Calculated properties

With DFT (r2SCAN), we obtain for RbTe (Pbam) a volume of 40.3 Å³ per atom.